Simulation summary

Within r2SCAN, an O atom (bonded to 1 In, 2 Ga and 1 Zn; 2.62 Å from the defect) at an O vacancy holding one H (charge +1; as H on metal; the missing O was bonded to 2 In and 1 Ga; nearest metals Ga at 1.9 Å, In at 2.3 Å, In at 2.6 Å, Zn at 2.8 Å and In at 3.1 Å) in a-InGaZnO4 model prepared by cooling at 270 K/ps (remark: such values missed their lab check; a learned potential made the glass) is found to have a ¹⁷O quadrupolar coupling constant C_Q of 3.05 MHz and an asymmetry parameter η of the electric field gradient tensor of 0.51.
An O atom (in O2; bonded to O, and to C of the surface; accepting an H bond from O) of reacted O2 (turned into CH3O2 (with CH3 from the slab, on Si)) on α-cristobalite SiO2(101) surface with 2.4 OSi(CH3)3 and 2.4 OH groups per nm² (coverage 0.61 × 10¹⁴ cm⁻²) was studied in r²SCAN ΔSCF on r²SCAN+rVV10 geometries (remark: its lab check passed, but had no case like this; one of several forms of this termination; other products may be lower; less sure, as electrons probably drifted into a level that the hole pulls down), where its O 1s BE (vs. E_vac of the adsorbate-free surface, one-point calibration to experiment) equals 539.00 eV, its binding energy offset of the oxygen 1s photoemission peak from the substrate's own peak equals 1.73 eV and its O 1s core-level shift from the substrate line (final-state part only) equals -0.44 eV.